* non-polar orthorhombic (Pbcn) HfO2 with Ce on 9.38% of the cation sites, stress-free, one quasi-random Hf29Ce3O64 cell: DFT (PBEsol) shortest lattice parameter of the pseudocubic cell 4.964 angstrom, intermediate pseudocubic lattice parameter 5.220 angstrom, pseudocubic long-axis length 5.693 angstrom
* amorphous multicomponent oxide with In, Ga and Zn cations in a mole ratio of 1:1:4, O vacancy (charge +1; the missing O was bonded to 1 Ga and 3 Zn; nearest metals Ga at 1.7 Å, Zn at 1.7 Å, Zn at 2.2 Å, Zn at 2.6 Å and Zn at 2.9 Å): HSE06 hybrid DFT (remark: not checked against measurements; a learned potential made the glass) ΔE vs. the mean of the q+1 and q−1 charge states (state q never stable if ΔE > 0) 0.98 eV
* θ-Al2O3 [C2/m], vacancy of Al, charge -1, spin 1, on the Al site with 4 O at a mean 1.77 Å, about C2h symmetry, nucleus: Al with 4 O at 1.75 to 1.80 Å, 3.12 Å from the atom with the most spin, mean of 4 alike: DD-PBE0 on HSE06 geometries ²⁷Al nuclear quadrupole coupling constant (NQCC) 5.88 MHz, spin-up minus spin-down electron count in the atom's Voronoi cell -0.001 electrons
* SiOCH, modeled as methylated amorphous SiO$_{2}$ with 2.8 Si-CH$_{3}$ and 1.4 OH per nm², 1,3-dimethylimidazol-2-ylidene adsorbed, in-plane cell area 1.45 nm², pressure of the gas 10 Pa: transition-state theory on r2SCAN+rVV10 (remark: not checked against measurements; one patch of a glass that a learned potential made; the slab may have a lower form) log10 θ$_{eq}$ of the intact molecule at 250 °C, neglecting reactions -2.1
* Ge, Te$_{\mathrm{Ge}}$ center, charge state +2: DFT (PBEsol) (remark: from a small supercell, whose images affect the defect strongly; the host's gap nearly or wholly closes in this functional) isotropic on-site force constant of Te 7.3 eV/Å²
* otherwise hydrogen-covered silicon (110) face, band of the bend of SiH bonded to Ge and two Si (2 modes per cell) at the reacting site before the step Si2H6(g) → Si2H5* + H* (at two bonded surface atoms (bare Ge and bare Ge)), lateral cell size 1.3 nm²: rev-vdW-DF2 (remark: not checked against measurements) per-cell infrared absorption intensity for light polarized normal to the surface 1.3 km/mol
* gaseous MoCp2Br, name: bromobis(cyclopentadienyl)molybdenum: ωB97M-V//ωB97X-D3(BJ) Mo 4d weight in the excess-electron MO of the relaxed anion 80 %, C 2p weight in the excess-electron MO of the relaxed anion 14 %, r.m.s. radius of the attached electron's orbital in the geometry-optimised anion 1.6 angstrom
* interface between SiO$_{2}$ and Si(001) in model 3, Si dangling bond (backed by three Si, a centre of the Pb family) with added NH2 near the interface, 0.9 Å from interface 1 on the Si side: r2SCAN meta-GGA (remark: one site in one model; shallow levels aren't counted; a lower structure may be missing) single stable charge state over the full range of E$_{F}$ in the Si gap 0.00 e
* one N atom replacing one O atom in amorphous In-Ga-Zn oxide (In:Ga:Zn atomic ratio 2:1:2), site: O, original bond lengths: O–Zn 2.03 and 2.08 Å, O–In 2.11 and 2.25 Å: r2SCAN meta-GGA (remark: a learned potential made the glass; not checked against measurements, and a related check on crystals missed; a single hole may be bound too weakly; one site in one model) (0/-) acceptor level below the conduction band 0.43 eV, (0/-) acceptor level above the valence band 0.83 eV
* a free-standing (110) film of 2 cation layers cut from tetragonal (P42/nmc) ZrO2, indexed on a 3.6 × 3.6 × 5.2 Å cell, with 2 H2O taken up on each face per 26 Å² cell: r2SCAN on r2SCAN+rVV10 geometries (remark: the same calculation in r2SCAN+rVV10 missed its lab check; the bare film was held to its symmetry) integral adsorption energy per H$_{2}$O, starting from the uncovered film (negative for exothermic uptake) -2.425 eV
* a-InGaO (In:Ga = 2:1), metal atom (of those within 4 Å) whose 1s level changes most at interstitial H (charge +1): LAK on r2SCAN geometries (remark: such values missed their lab check, which had only other elements; a learned potential made the glass; some sites include a lasting rearrangement of the glass) 6-site mean of the magnitude of C_Q = eQV_zz/h for In-115 where the atom in question is In 237 MHz, min. absolute ¹¹⁵In QCC (C_Q, 6 In sites) 141 MHz, upper end of the range of ¹¹⁵In C_Q magnitudes at 6 indium sites 356 MHz, 1σ spread in the magnitude of C_Q(¹¹⁵In) across 6 In sites 88 MHz
* low-density non-crystalline InGaZnO$_{4}$ (mass density 4.75 g/cm³), metal with a share of the trapped electrons at an O vacancy holding one H (charge -1; with two electrons trapped on metals): r2SCAN ΔSCF (remark: not checked against measurements; a learned potential made the glass; some sites may ionize in a larger cell; some sites aren't minima in HSE06; some sites include a lasting rearrangement of the glass; most sites are probably less stable than at charge +1) 1-standard-deviation spread of the In 3d XPS chemical shift over the 26 sites at which that atom is indium 0.44 eV
* reaction CFClI$_{2}$⁺(g, rearranged) → CFI$_{2}$⁺(g) + Cl(g): ωB97M-V//ωB97X-D3(BJ) (remark: not checked against measurements) D(0 K) 1.46 eV
* amorphous Si$_{3}$N$_{4}$ with areal densities of 4.3 × 10¹⁴ NH$_{2}$/cm² and 4.3 × 10¹⁴ NH/cm², intact adsorbed InMe3, at a coverage of 0.86/nm²: r2SCAN on r2SCAN+rVV10 geometries (remark: one small patch, and a learned potential made the glass; the surface is metastable, as it has a lower form; at best metastable, as a reacted form is lower) vacuum-level shift upon adsorption (vs. the adsorbate-free surface) 0.76 eV
* MgO, P$_{\mathrm{O}}$ center, net magnetization 1 μB (q = 0), 0 μB (q = -1): HSE06 hybrid DFT (remark: the carrier changes its orbital on the way; such barriers missed their lab check, and real ones can be far lower) classical electron-capture energy barrier from the crossing of the configuration-coordinate curves, initial charge 0 1.21 eV, nonradiative electron capture barrier in the Marcus approximation, charge state 0 before capture 1.25 eV, Marcus barrier height for hole trapping at the defect with charge -1 0.99 eV
* the gas-phase oxidative addition Ni(CO)3 + Si2H6 → Ni(SiH3)2(CO)3: PW6B95-D3(BJ)//ωB97X-D3(BJ) (remark: the same calculation in ωB97M-V missed its lab check on transition metals' reaction enthalpies; the bond is only partly broken in the product) ΔH$_{rxn}$ at 298 K -20.0 kJ/mol
* free-standing wz-GaN(11$\bar{2}$0) (bulk space group P6_3mc, thickness of 10 cation layers), after adsorption of 3 H$_{2}$O per 29 Å² on each of the two surfaces: r2SCAN+rVV10 (remark: not checked against measurements; some molecules are loosely bound and turn easily; sensitive to the arrangement of H) layer-averaged cation Bader charge (cation layer 1, numbered from the side with the higher vacuum level) 1.78 e, layer-averaged cation Bader charge (cation layer 2, numbered from the side with the higher vacuum level) 1.66 e, layer-averaged cation Bader charge (cation layer 3, numbered from the side with the higher vacuum level) 1.62 e, layer-averaged cation Bader charge (cation layer 4, numbered from the side with the higher vacuum level) 1.62 e, layer-averaged cation Bader charge (cation layer 5, numbered from the side with the higher vacuum level) 1.62 e, layer-averaged cation Bader charge (cation layer 6, numbered from the side with the higher vacuum level) 1.62 e
* dissociation of adsorbed CH$_{2}$ into adsorbed CH and H on the Al/Ir-terminated IrAl(110) surface: optB88-vdW//rev-vdW-DF2 (remark: the same calculation in rev-vdW-DF2 missed its lab check) activation energy from the adsorbed reactant 0.59 eV
* *COH → *CO + *H over Ru(10$\bar{1}$1): harmonic transition-state theory on rev-vdW-DF2 (remark: this method missed its lab check on barriers) 200 °C forward rate constant, log10(k/s⁻¹) 4.7, 300 °C forward rate constant, log10(k/s⁻¹) 6.2, 400 °C forward rate constant, log10(k/s⁻¹) 7.3, log10 of the reverse rate constant in s⁻¹ at 300 °C, per site at unit coverages 0.0
* Hf$_{0.5}$Zr$_{0.5}$O$_{2}$:Gd (Pca2₁, 6.25% cation-site substitution, 1.56% of O sites vacant for charge balance), (111) film, +1% biaxial strain, one Hf$_{15}$Zr$_{15}$Gd$_{2}$O$_{63}$ SQS: r2SCAN meta-GGA (remark: not checked against measurements) orientationally averaged static dielectric constant, clamped cell 25.2, out-of-plane static dielectric constant at fixed strain 24.2, average ion-clamped dielectric constant ε$_{∞}$ 4.81, low-frequency dielectric constant along [100], the long axis, at constant strain 21.2, ε$_{b}$ at fixed strain (static) 26.8, ε$_{33}$^S (static, polar axis c) 27.8
* Chevrel-phase SnMo$_{6}$Se$_{8}$, structure optimized with r2SCAN: PBEsol + Boltzmann transport with a constant mean free path (remark: the same calculation in r2SCAN missed its lab check; the mean Hall coefficient's sign depends on the scattering that is assumed) ordinary Hall coefficient R$_{0}$ at 295 K in a weak field parallel to a (negative for electron-like carriers) 8.16 ×10⁻¹⁰ m³/C, ordinary Hall resistivity per unit field ρ$_{H}$/B at 295 K for weak B along c (negative for electron-like conduction) -2.12 ×10⁻¹⁰ m³/C, direction-averaged initial slope dρ_H/dB of the ordinary Hall resistivity at 295 K (negative if electron-like) 4.74 ×10⁻¹⁰ m³/C
* electron-attachment-induced fragmentation of vapor-phase SnCl$_{3}$I into SnCl$_{2}$I⁻ and neutral Cl: r2SCAN-D4//ωB97X-D3(BJ) (remark: not checked against measurements) thermochemical threshold at 0 K -0.50 eV
* the Σ9 (114)[1-10] symmetric tilt grain boundary in bcc W, pulled along its normal at 0 K with the lateral lattice held, 34-site bicrystal 4.5 Å across at its narrowest with boundaries 13 Å apart, 520 eV cutoff: r2SCAN meta-GGA (remark: not checked against measurements; usually a few % past an instability) ideal tensile strength (ITS, max. normal stress) 34.2 GPa
* zinc-blende AlAs [F-43m], Ta on Al's site, with the pure elements as reservoirs: rev-vdW-DF2 with HSE06 band edges (remark: not checked against measurements) ΔH$_{f}$ (E$_{F}$ = E$_{VBM}$ + E$_{g}$/2) 3.02 eV, equilibrium charge state for a mid-gap Fermi level 1 e